First-principles data

Calculations on the reactant complex (RC) for the ligand-exchange reaction IrCl3 + SiH2I2 → IrCl2I + SiH2ClI in the gas phase (triplet) with PBE0-D3(BJ)//ωB97X-D3(BJ) (remark: not checked against measurements; strong spin-orbit coupling is left out) yield an enthalpy at 298 K relative to the separated reactants of -127.6 kJ/mol.
With rev-vdW-DF2//r²SCAN+rVV10, we obtain for the reaction O-Cu(hfac)* + H2 → O-CuH* + Hhfac (co-reactant's ligand exchange; following O-H* + Cu(hfac)2 → O-Cu(hfac)* + Hhfac; the grafted Cu is bonded to one O of the surface) on alpha-cristobalite SiO<sub>2</sub> (101) surface, single silanol coverage 4.9 /nm² (1.63 nm² simulation cell) (remark: r2SCAN+rVV10 missed its lab check on barriers) an activation barrier (from the adsorbed state) of 1.00 eV, a transition-state energy (relative to the separated reactants) of 0.91 eV, a reverse barrier (from the adsorbed products) of 0.08 eV and an overall barrier (largest rise from any state to a later one, desorption included) of 1.41 eV.
Calculations on a free-standing (-111) slab of monoclinic (P21/c) HfO<sub>2</sub> with 6 cation layers (magnesium doping in the second cation plane, 1 Mg in place of Hf plus 1 O vacancy per 44 Å², bare surfaces) with r²SCAN+rVV10 (remark: not checked against measurements; includes a move of the O vacancy to the surface) yield a mean change on doping in the bond vectors of cation layer 1 (counted from the face near the dopants) of 0.81 Å, a mean change on doping in the bond vectors of cation layer 2 (counted from the face near the dopants) of 0.34 Å, a mean change on doping in the bond vectors of cation layer 3 (counted from the face near the dopants) of 0.14 Å, a mean change on doping in the bond vectors of cation layer 4 (counted from the face near the dopants) of 0.06 Å, a mean change on doping in the bond vectors of cation layer 5 (counted from the face near the dopants) of 0.03 Å and a mean change on doping in the bond vectors of cation layer 6 (counted from the face near the dopants) of 0.03 Å.
With ωB97M-V/C-PCM//B3LYP-D4, we obtain for the process S(O)<sub>2</sub>(OH)(OOH) + SiH(GeH<sub>3</sub>)<sub>3</sub> → H<sub>2</sub>SO<sub>4</sub> + SiH(GeH<sub>3</sub>)<sub>2</sub>(OGeH<sub>3</sub>) in the aqueous phase (1 M undissociated species in pure water, implicit solvent only) (remark: checked against only a few measurements) a Gibbs energy of reaction at 25 °C of -426.7 kJ/mol.
Calculations on Si on Al's site next to a vacancy of Al in wurtzite AlN (P63mc) (charge 0, spin 1, about C1 symmetry, nucleus: Al with 4 N at 1.86 to 1.92 Å, 5.03 Å from the atom with the most spin) with PBEsol on HSE06 geometries yield a quadrupole coupling eQVzz/h of ²⁷Al of -4.11 MHz and a net spin on the atom (in its Voronoi cell) of 0.002 electrons.
With r²SCAN on r²SCAN+rVV10 geometries, we obtain for a C atom (bonded to O, and to 2 N of the surface) of intact adsorbed CO on pristine β-Si<sub>3</sub>N<sub>4</sub>(10-10) (surface coverage 0.76 nm⁻²) (remark: a bond of the surface opens; less sure, as electrons probably drifted into a level that the hole pulls down) a Bader charge of C (with the core hole, counting its charge) of 0.54 e and an adsorbate's gain of Bader electrons with the core hole (which overstates the charge transfer) of 1.51.
With ωB97X-D3(BJ), we obtain for the gas-phase protolysis Ti(NH2)CpCl2 + NH3 → Ti(NH2)2CpCl + HCl a reaction entropy at 298 K and 1 bar of 8.9 J/(mol K) and a zero-point contribution to the reaction enthalpy of -12.0 kJ/mol.
With binary-encounter-Bethe (BEB) theory on G0W0 levels//ωB97X-D3(BJ), we obtain for gaseous AlS (name: aluminium monosulfide) (remark: this method missed its lab check) a peak total electron-impact ionization cross section of 8.45 Å².
With PBEsol (partly with r²SCAN force constants) + T-matrix and Boltzmann transport, we obtain for Pb replacing In (Pb<sub>In</sub>) in bixbyite indium oxide (C2 site of the In sublattice, net charge +1, ignoring scattering by free electrons and holes) (remark: the same calculation in r2SCAN missed its lab check on dopants that give free carriers; the defect's scattering is probably a little low) a threshold defect concentration (lowering the lattice thermal conductivity at 300 K by 10%) of 1.3e+20 cm⁻³.
Calculations on perovskite-type BaTiO<sub>3</sub> in which strontium replaces 1 of the barium atoms and hafnium replaces 1 of the titanium atoms in 8 formula units (stress-free crystal modeled by one SQS with R3m symmetry, pseudocubic lattice constants a ≤ b ≤ c) with DFT (LDA) (remark: the same calculation in r2SCAN+rVV10 missed its lab check; the cell is polar, so this may be a frozen ferroelectric's response) yield a soft-mode frequency along a of 162 cm-1, a soft-mode frequency along b of 162 cm-1, a soft-mode frequency along c of 162 cm-1, a soft-mode share of the ionic permittivity along a of 0.27, a soft-mode share of the ionic permittivity along b of 0.27 and a soft-mode share of the ionic permittivity along c of 0.27.
Calculations on CH<sub>3</sub>C(CH<sub>2</sub>)CH<sub>3</sub>* → CH<sub>3</sub>C(CH<sub>2</sub>)CH<sub>2</sub>* + H* on the Al-terminated Ni<sub>2</sub>Al<sub>3</sub>(10-11) surface with rev-vdW-DF2 yield a C-H distance in the transition state (breaking bond) of 1.74 Å, a magnitude of the transition state's imaginary frequency (rigid slab) of 680 cm-1, a net Bader charge on the adsorbate in the transition state of -1.44 e and a zero-point correction to the forward barrier of -0.14 eV.
Calculations on N replacing O (N<sub>O</sub>) in rhombohedral lanthanum aluminate (R-3c) (spin state with total moment 1 μB for defect charge 0 and 0 μB for defect charge -1) with DFT (r2SCAN) (remark: such energies were too low in their lab check) yield a vertical emission energy if radiative (electron capture at charge 0) of 2.13 eV, a vertical photoionization energy (electron release from charge -1) of 4.03 eV, a vertical emission energy if radiative (hole capture at charge -1) of 0.36 eV and a vertical photoionization energy (hole release from charge 0) of 2.26 eV.
With r²SCAN+rVV10, we obtain for the removal of one surface atom as CCl4(g) on 4H-SiC(0001)–H (one H per topmost Si) after Cl substitution at 12.2 sites per nm² (in-plane supercell area: 0.98 nm2) (remark: not checked against measurements; a rebuilt layer, which a real surface needn't reach; an upper bound; on the hexagonally stacked one of this polytype's two terraces) a removal energy (at the easiest site found, with any ligands taken from the surface) of 11.61 eV.
With DFT (PBEsol), we obtain for the band of the antisymmetric deformation of CH3 bonded to N (mixed with the antisymmetric deformation of CH3 bonded to Si; the 2nd highest in wavenumber of 3 such; 2 modes per cell) at the reacting site after the step SiMe3(NMe2) → SiMe3* + NMe2* on Ru(0001), with a quarter layer of O in hcp hollows (2×2) (1.0 nm² cell) (remark: such values missed their lab check in r2SCAN+rVV10; the product may have lower forms) a harmonic wavenumber (intensity-weighted mean) of 1399 cm-1.
With DFT (PBEsol), we obtain for diffusion of the pair of substitutional O and a vacancy on N sites along the (11-22) twin boundary in WC-type TaN (remark: not checked against measurements) a segregation energy from the same defect in bulk TaN (negative if bound) of -2.38 eV.
With DFT (PBEsol), we obtain for Ir-substituting S at the [001] symmetric tilt Σ5 (310) grain boundary in CsCl-type IrAl (0.85 nm² per solute atom) (remark: not checked against measurements; the solute relaxes over 1 Å off that site) a segregation energy from a substitutional site in bulk IrAl (negative if bound) (most stable site) of -1.69 eV.
With G0W0@ωB97X-D3(BJ)//ωB97X-D3(BJ), we obtain for gaseous AsMe2(iPr) (name: isopropyldimethylarsine) (remark: not checked against measurements) a binding energy of occupied level 12 (counted from the highest, with levels of like energy grouped) of 22.2 eV, a binding energy of occupied level 13 (counted from the highest, with levels of like energy grouped) of 23.1 eV and a binding energy of occupied level 14 (counted from the highest, with levels of like energy grouped) of 24.9 eV.
Calculations on the ligand transfer F* + HCOOH → HCOO* + HF, which hands HCOO to a top Al atom (originally bonded to 4 F and 2 O) on amorphous form of AlOF (in-plane supercell area: 1.39 nm2) with r²SCAN+rVV10 (remark: one site of one small amorphous model; the starting site has a lower form) yield a zero-point correction to the transition-state energy (relative to the separated reactants) of -0.04 eV.
With TASK on r²SCAN geometries, we obtain for R3m InGaZnO<sub>4</sub> with B substituted for 6.25% of the Zn atoms (7.7×10²⁰ cm⁻³) (host crystal with unmixed Ga and Zn layers at its undoped r2SCAN lattice constants, regularly spaced neutral dopants on sites with mirror symmetry only, without spin-orbit effects) (remark: the same calculation in HSE06 missed its lab check; another form is close in energy, and other methods may prefer it) a rise of the absorption edge (undoped host with as many electrons in rigid bands) of 0.922 eV, an optical effective mass (undoped host with as many electrons in rigid bands) of 0.402 m_e and a unscreened plasma energy (undoped host with as many electrons in rigid bands) of 1.62 eV.
Calculations on substitutional W_Si at the coincidence-site interface of C54-structure TiSi<sub>2</sub>(001) with the (0001) surface of Ru (0.79 nm² of interface per impurity atom, 1:3 surface cell coincidence, in-plane misorientation 29.9°, Ru slab strained by 2% and 1.4%, a axis shortest and c axis longest) with DFT (r2SCAN) (remark: this method missed its lab check; an idealized interface, with no sites tried inside the Ru; the conductor would break within itself first) yield a Rice-Wang change in the work of separation per solute atom (negative if embrittling) (solute on the Ru fracture surface) of 0.88 eV and a change in the work of separation per area (solute on the Ru fracture surface) of 0.18 J/m².
Calculations on an O atom (bonded to 2 In and 2 Ga; 3.90 Å from the defect) at an O vacancy holding two H (charge +2; as one H on metal and a hydroxyl; the missing O was bonded to 2 In and 1 Ga; nearest metals Ga at 1.8 Å, In at 2.3 Å, In at 2.9 Å, In at 3.7 Å and Ga at 3.7 Å) in amorphous In-Ga oxide (In:Ga = 1:1) with HSE06 on r²SCAN geometries (remark: such values missed their lab check; a learned potential made the glass) yield a quadrupole coupling C_Q of ¹⁷O of -2.81 MHz.
Calculations on grain boundary diffusion of Ge along the Σ5 (210)[001] symmetric tilt grain boundary in fcc Rh with RPBE (remark: the same calculation in r2SCAN missed its lab check) yield an energy of the substitutional Ge above the most stable state of Ge there of 0.00 eV, an energy of the pair of substitutional Ge and a vacancy on Rh sites above the most stable state of Ge there of 1.04 eV and an energy of the Ge interstitial or interstitialcy above the most stable state of Ge there of 0.51 eV.
Calculations on the oxidative addition RuCl2(CO)2(g) + H2O(g) → RuH(OH)Cl2(CO)2(g) with PW6B95-D3(BJ)//ωB97X-D3(BJ) (remark: the same calculation in ωB97M-V missed its lab check on activation energies) yield an activation enthalpy at 298 K (from separated reactants, singlet path) of 130.7 kJ/mol.
Calculations on the [Sr(H<sub>3</sub>SiO<sub>4</sub>)(OH)(H<sub>2</sub>O)<sub>6</sub>] species in an aqueous medium (distorted dodecahedral, singlet, ligand bound by 1 OH, protonated at O ×2 and coordinated O; ligand, in any protonation state: silicate) with B3LYP-D4/C-PCM with no outer waters yield a bond length from Sr to the ligand's OH of 2.707 Å, a bond length from Sr to hydroxide of 2.517 Å, a shortest bond length from Sr to water of 2.583 Å and a longest bond length from Sr to water of 2.845 Å.